First-principles data

r²SCAN+rVV10 run on Ca7Ge2S6 (space group R-3m) finished: ρ = 2.97 g/cm^3, formation energy ΔE_cp relative to the most competing phases = 29 meV per atom, cohesive energy = 4.88 eV per atom
r2SCAN run on Be2SnSiP4 (space group I-4) finished: ρ = 3.29 g/cm^3, formation energy ΔE_cp relative to the most competing phases = 18 meV per atom, cohesive energy = 3.99 eV per atom
r²SCAN+rVV10 run on CuAu-ordered copper aluminium disulphide finished: ΔH_f = -0.96 eV per atom
r2SCAN run on hexagonal LiHf2N3 (lithium hafnium nitride) (space group P63/mmc, #194) finished: calculated band-gap energy = 1.42 eV
r2SCAN run on hexagonal Zr36WAl17C18 (zirconium tungsten aluminum carbide) (space group P-6m2, #187) (remark: the magnetic order is undecided) finished: magnetization M = 0.01 μB per atom
HSE06 run on orthorhombic SrTi2O5 (strontium titanium oxide) (space group Pmmn, #59) finished: ΔH_f = -3.26 eV per atom
r2SCAN run on orthorhombic AcRu2Ge2 (actinium ruthenium germanide) (space group Pnma, #62) finished: magnetization M = 0.00 μB per atom
r2SCAN run on cubic TmPt4In intermetallic (space group F-43m, #216) finished: ΔH_f = -0.87 eV per atom
HSE06 run on rhombohedral K2Ba5F12 (potassium barium fluoride) (space group R-3m, #166) finished: calculated smallest direct gap = 7.42 eV
r2SCAN run on monoclinic GeTa16Mo8Se47 (space group Cm, #8) finished: compression modulus = 35 GPa
r²SCAN+rVV10 run on rhombohedral ScInSi2Se6 (space group R3, #146) finished: ρ = 4.63 g/cm^3, formation energy ΔE_cp relative to the most competing phases = 7 meV per atom, cohesive energy = 4.17 eV per atom
r2SCAN run on tetragonal Ba5Hf4TaN10 (barium hafnium tantalum nitride) (space group P4/n, #85) finished: shear modulus = 43 GPa, Young's modulus (Y) = 115 GPa
r²SCAN, with faces that a learned potential relaxed and DFT didn't run on rhombohedral La6CrO12 (lanthanum chromium oxide) (space group R-3, #148) finished: energy of formation of a 5 nm nanocrystal based on surface slabs optimised with an ML potential instead of DFT = -3.154 eV per atom
r2SCAN run on FeOsSi4 (space group P4/mmm), no spin finished: ρ = 7.34 g/cm^3, cohesive energy = 5.41 eV per atom, density of states at the Fermi level = 0.233 per eV per atom
r²SCAN+rVV10 run on ZrNb2S7 (space group P21/m) (remark: the magnetic order is undecided) finished: maximum local magnetic moment = 0.42 μ_B, volume magnetization μ_0M = 0.09 T, modulus of the electron spin polarization P(E_F) = 59 %, lowest energy among non-FM spin configurations, referenced to FM = 0.0 meV per magnetic atom
r2SCAN run on monoclinic Nb5VO15 (niobium vanadium oxide) (space group Cc, #9) finished: magnetization M = 0.00 μB per atom